Calculated properties

triclinic InSiS<sub>3</sub> [#1] by an independent-particle absorption spectrum (r2SCAN+rVV10, shifted to HSE06's gap) -> calculated height of the onset of absorption above the band gap 0.07 eV, birefringence at 589 nm 0.073, refractive index at 589 nm 2.54
trirutile LiFe<sub>2</sub>F<sub>6</sub> [#102] by r2SCAN+U (remark: without scattering by spins) -> lattice thermal conductivity along a at 300 K by the Boltzmann equation in r2SCAN+U 3.58 W/(m K), lattice thermal conductivity along b at 300 K by the Boltzmann equation in r2SCAN+U 3.58 W/(m K), lattice thermal conductivity along c at 300 K by the Boltzmann equation in r2SCAN+U 2.75 W/(m K), lattice thermal conductivity in its best direction at 300 K by the Boltzmann equation in r2SCAN+U 3.58 W/(m K), mean lattice thermal conductivity with one isotope of each element at 300 K by the Boltzmann equation in r2SCAN+U 3.31 W/(m K)
monoclinic BaWN<sub>3</sub> [#14] by DFT (r2SCAN) -> shear modulus 34 GPa, Young's modulus 87 GPa
La3HfBi5 [P63/mcm] by r2SCAN+rVV10 -> bulk modulus 61 GPa
Y2MgZn3 [P-3m1], (10-12) surface by DFT (r2SCAN) -> work function 3.60 eV
monoclinic SrCu<sub>2</sub>Sn<sub>2</sub> [#12] by r2SCAN+rVV10 -> formation energy -0.39 eV/atom
orthorhombic KHgP<sub>3</sub>O<sub>9</sub> [#19] by r2SCANh -> calculated least direct gap 4.81 eV, density 4.04 g/cm³, energy above competing phases -14 meV/atom
chalcopyrite silver indium diselenide [#122], temperature: 900, bands: hse06, carriers: electrons, doping: 19 by AMSET without the carriers' screening of phonons (r2SCAN's bands fitted to HSE06's, with spin-orbit coupling) -> rate at which polar phonons scatter electrons in the pure crystal at 900 K 74.2 per ps, Seebeck coefficient with 10¹⁹ electrons per cm³ at 900 K by AMSET -174 μV/K
Ir3Ge7-type trimolybdenum heptaantimonide, (111) slab by DFT (r2SCAN) -> work function 4.50 eV
trigonal Mg<sub>2</sub>ZnAs<sub>2</sub> [#156], temperature: 900, carriers: electrons, doping: 19 by DFT (r2SCAN) -> mobility of electrons at 900 K by AMSET along the second-best axis 40 cm²/(V s), share of polar phonons in the pure crystal's scattering of electrons at 900 K 91 %, rate at which polar phonons scatter electrons in the pure crystal at 900 K 157.8 per ps, mobility with 10¹⁹ electrons per cm³ at 900 K by AMSET 36 cm²/(V s), conductivity with 10¹⁹ electrons per cm³ at 900 K by AMSET 58 S/cm, peak power factor with electrons at 900 K by AMSET along the best axis 38.3 μW/(cm K²)
rhombohedral MnSnF<sub>6</sub> [#148], temperature: 300 by DFT (r2SCAN) (remark: without scattering by spins) -> lattice thermal conductivity in its best direction at 300 K by the Boltzmann equation in r2SCAN 4.47 W/(m K), mean lattice thermal conductivity with one isotope of each element at 300 K by the Boltzmann equation in r2SCAN 3.65 W/(m K), lattice thermal conductivity along a at 300 K by the Boltzmann equation in r2SCAN 3.23 W/(m K), lattice thermal conductivity along b at 300 K by the Boltzmann equation in r2SCAN 3.23 W/(m K), lattice thermal conductivity along c at 300 K by the Boltzmann equation in r2SCAN 4.47 W/(m K)
orthorhombic cadmium(II) sulfate [#63], (112) slab by DFT (r2SCAN) -> ionization energy 8.04 eV
orthorhombic HfTaWN<sub>5</sub> [#36], temperature: 300 by Boltzmann equation in PET-MAD, on a structure that the potential relaxed and DFT didn't -> share of the lattice thermal conductivity that is tunnelling between modes at 300 K by the Boltzmann equation in a learned potential 9.26 %, share of the heat-carrying phonons' scattering that is by four-phonon collisions at 300 K by the Boltzmann equation in a learned potential 17.6 %, free path beyond which half of the heat is carried at 300 K by the Boltzmann equation in a learned potential 13.0 nm, lattice thermal conductivity along a at 300 K by the Boltzmann equation in a learned potential 7.45 W/(m K), lattice thermal conductivity along b at 300 K by the Boltzmann equation in a learned potential 2.73 W/(m K), lattice thermal conductivity along c at 300 K by the Boltzmann equation in a learned potential 3.30 W/(m K)
monoclinic Sc<sub>3</sub>AsTe<sub>2</sub> [#12], (131) slab by r2SCAN+rVV10 -> surface energy 0.66 J/m2
BaIrO4 [P-1] by DFT (r2SCAN) (remark: the magnetic order is undecided) -> net magnetic moment 0.00 μB/atom
Ba2AgScO4 [P4/mmm] by phonons at Γ and the response to a field (r2SCAN) -> static permittivity, as AMSET was given it 18.4, polar phonon's effective energy 48 meV
triclinic calcium pyrovanadate [#2], (001) slab by DFT (r2SCAN) -> surface energy 0.56 J/m2
Li2FeInO4 [I-4m2] by r2SCAN+U (remark: without LO-TO splitting) -> highest zone-center phonon frequency 623 cm-1
monoclinic Ba<sub>3</sub>InN [#12] by DFT (r2SCAN) -> largest atomic moment 0.54 μB, magnetisation 0.00 T, size of the spin polarisation at Fermi level 0.00 %, lead of parallel spins over the best other order -51 meV per magnetic atom
orthorhombic Ta<sub>2</sub>Pd<sub>3</sub>Se<sub>8</sub> [#55], (110) slab by r2SCAN+rVV10 -> ionization energy 5.44 eV
orthorhombic Tl<sub>2</sub>Se<sub>2</sub>S [#36], (010) slab by r2SCAN+rVV10 -> ionization energy 4.30 eV
orthorhombic TiGeO<sub>4</sub> [#65] by DFT (r2SCAN) -> lattice thermal conductivity along a at 300 K by the Boltzmann equation in r2SCAN 12.87 W/(m K), lattice thermal conductivity along b at 300 K by the Boltzmann equation in r2SCAN 16.60 W/(m K), lattice thermal conductivity along c at 300 K by the Boltzmann equation in r2SCAN 27.53 W/(m K), free path beyond which half of the heat is carried at 300 K by the Boltzmann equation in r2SCAN 22.9 nm, mean lattice thermal conductivity with one isotope of each element at 300 K by the Boltzmann equation in r2SCAN 19.31 W/(m K), share of the heat-carrying phonons' scattering that is by four-phonon collisions at 300 K by the Boltzmann equation in r2SCAN 6.5 %
monoclinic SrRhCd [#14], (100) slab by DFT (r2SCAN) -> work function 3.79 eV
tetragonal Pb<sub>2</sub>IClF<sub>2</sub> [#129] by DFT (r2SCAN) -> electronic permittivity by r2SCAN 4.94
orthorhombic Cu<sub>5</sub>Si<sub>2</sub> [#63] by r2SCAN+rVV10 -> volume 12.3 Å³/atom
Ti2C [Fd-3m] by r2SCAN with the coupling to phonons -> Sommerfeld coefficient γ in r2SCAN, with any correction for spin-orbit coupling 3.22 mJ/(mol K²)
Li3AuO3 [P42/mnm] by hybrid DFT (HSE06) -> calculated least direct gap 3.83 eV
triclinic Y<sub>4</sub>Ga<sub>4</sub>O<sub>11</sub> [#1] by DFT (r2SCAN) -> calculated band gap 2.27 eV
monoclinic thorium titanate [#12] by hybrid DFT (HSE06) -> calculated band gap 4.72 eV
HfZrTi2Sb2 [I4mm], (110) surface by DFT (PBEsol) -> work function 3.41 eV
B3 magnesium telluride by r2SCAN+rVV10 -> largest acousto-optic figure of merit for longitudinal sound 1.33 10⁻¹⁵ s³/kg, largest Brillouin figure n⁷p²/ρv 38.3 10⁻⁹ m² s/kg, change of the mean refractive index with pressure 3.07 10⁻³ per GPa, largest stress-optic coefficient 23.8 per TPa
HfSe2S [P21/m], carriers: holes, per-atom: 0.05 by DFT (r2SCAN) -> superconducting temperature with 0.05 holes per atom in r2SCAN 6.4 K, superconducting temperature by anisotropic theory with 0.05 holes per atom in r2SCAN 6.5 K, electron-phonon coupling λ with 0.05 holes per atom in r2SCAN 0.97, logarithmic mean energy of the phonons that couple with 0.05 holes per atom in r2SCAN 8.3 meV